DFT results

MgGeO₂ (Cm) by rev-vdW-DF2 → mean Mg-site bond distance (CN = 3) 2.072 Å